Simulation summary

* Ti3WCu2 (space group P4/mmm): BLYP density of states within about 0.2 eV of the Fermi energy 1.254 states/eV per atom